{"compound": "a Si dangling bond (backed by two Si and one O) near the interface of ZrO2/SiO2 on Si(001)", "system": "0.6 Å into the Si from interface 1, the upper (001) face of Si against SiO2", "method": "HSE06 hybrid DFT", "remark": "one site in one model", "net spin moment, q = 0 [Bohr magnetons]": 1, "length of the shortest bond formed by the Si atom, with O, charge state 0 [Å]": 1.659, "IAO-based partial atomic charge on Si at total charge 0 [e]": 0.52, "Hirshfeld spin population of the most spin-polarized atom, Si, charge state 0 [Bohr magnetons]": 0.55}
{"compound": "interstitial W inside the layer in free-standing monolayer 2H-WTe2", "method": "HSE06 hybrid DFT", "remark": "such sites, shapes and spins missed their lab check", "net spin polarization N_↑ − N_↓ in the +1 charge state [Bohr magnetons]": 1, "net spin polarization N_↑ − N_↓ in the 0 charge state [Bohr magnetons]": 0.0, "net spin polarization N_↑ − N_↓ in the -1 charge state [Bohr magnetons]": 1, "net spin polarization N_↑ − N_↓ in the -2 charge state [Bohr magnetons]": 2}
{"compound": "O vacancy with 2 Al in place of Hf and Zr beside it near the interface of orthorhombic Hf0.5Zr0.5O2(100) on amorphous SiO2", "system": "0.3 Å beyond interface 1, inside orthorhombic Hf0.5Zr0.5O2", "method": "HSE06 hybrid DFT", "remark": "one site in one model", "net spin moment, q = +2 [Bohr magnetons]": 0.00}
{"compound": "O_3≡Si• defect near the SiO2/Si(110) interface (model 2)", "system": "at a depth of 3.5 Å in amorphous SiO2 from interface 1", "method": "HSE06 hybrid DFT", "remark": "one site in one model", "net spin moment, q = -1 [Bohr magnetons]": 0.00, "length of the shortest bond formed by the Si atom, with O, charge state -1 [Å]": 1.735, "IAO-based partial atomic charge on Si at total charge -1 [e]": 0.83}
{"compound": "free-standing monolayer 1H-WSe2 with two Se vacancies, one in each face and as close as they can be", "system": "in a periodic sheet of 79 atoms", "method": "r²SCAN+rVV10", "total m_spin [Bohr magnetons]": 0.00, "radius of the widest straight channel through the sheet (to the nuclei) [Å]": 1.79, "largest displacement of an atom as the defect relaxes [Å]": 0.29}
{"compound": "S-site O in free-standing 1T-ZrS2 single layer", "method": "HSE06 hybrid DFT", "remark": "such sites, shapes and spins missed their lab check", "net spin polarization N_↑ − N_↓ in the +2 charge state [Bohr magnetons]": 0.0, "nearest-neighbor O–Zr distance in charge state +2 [Å]": 2.12, "Bader charge of O for the defect in charge state +2 [e]": -1.33, "net spin polarization N_↑ − N_↓ in the 0 charge state [Bohr magnetons]": 0.0, "nearest-neighbor O–Zr distance in charge state 0 [Å]": 2.11, "Bader charge of O for the defect in charge state 0 [e]": -1.33}
{"compound": "interstitial H atom in the vicinity of the a-HfO2/a-InGaZnO4 interface", "system": "5.8 Å into the amorphous InGaZnO4 from interface 1, bonded to 1 O at charge +1, bonded to 1 Ga + 1 In + 1 Zn at charge -1", "method": "HSE06 hybrid DFT", "remark": "one site in one model", "net spin moment, q = +1 [Bohr magnetons]": 0.00, "length of the shortest bond formed by the H atom, with O, charge state +1 [Å]": 0.973, "IAO-based partial atomic charge on H at total charge +1 [e]": 0.37}
{"compound": "O vacancy with added N near the amorphous HfO2/amorphous In3GaZn2O8 interface", "system": "at a depth of 2.9 Å in amorphous In3GaZn2O8 from interface 1", "method": "HSE06 hybrid DFT", "remark": "one site in one model", "net spin moment, q = +3 [Bohr magnetons]": 2, "length of the shortest bond formed by the N atom, with O, charge state +3 [Å]": 1.247, "IAO-based partial atomic charge on N at total charge +3 [e]": -0.07, "Hirshfeld spin population of the most spin-polarized atom, N, charge state +3 [Bohr magnetons]": 1.11}
{"compound": "an adatom of I on free-standing monolayer h-BN", "method": "HSE06 hybrid DFT", "remark": "such sites, shapes and spins missed their lab check", "net spin polarization N_↑ − N_↓ in the -1 charge state [Bohr magnetons]": 0.0}
{"compound": "vacant O site with 2 N occupying 2 adjacent O sites, near the amorphous HfO2/amorphous In2O3 interface", "system": "at a depth of 5.4 Å in amorphous HfO2 from interface 1", "method": "HSE06 hybrid DFT", "remark": "one site in one model; the defect moves or rebonds away from this site", "net spin moment, q = +4 [Bohr magnetons]": 0.00}
{"compound": "interface-adjacent H interstitial in the Al2O3/GaN(0001) heterostructure", "system": "GaN side of interface 1 ((0001) Ga face, adjoining Al2O3), distance 2.5 Å, bonded neighbors 1 N for charge +1 and 2 Ga for charge -1", "method": "HSE06 hybrid DFT", "remark": "one site in one model", "net spin moment, q = -1 [Bohr magnetons]": 0.00, "length of the shortest bond formed by the H atom, with Ga, charge state -1 [Å]": 1.817, "IAO-based partial atomic charge on H at total charge -1 [e]": -0.25}
{"compound": "interstitial O atom in the vicinity of the a-Al2O3/a-InGaZnO4 interface", "system": "0.8 Å into the amorphous InGaZnO4 from interface 1, bonded to 1 O at charge +2, bonded to 1 Al + 1 Ga + 1 Zn at charge -2", "method": "HSE06 hybrid DFT", "remark": "one site in one model", "net spin moment, q = +2 [Bohr magnetons]": 2, "shortest bond length of the O atom, to O, charge state +2 [Å]": 1.191, "IAO-based partial atomic charge on O at total charge +2 [e]": 0.06, "Hirshfeld spin population of the most spin-polarized atom, O, charge state +2 [Bohr magnetons]": 0.96}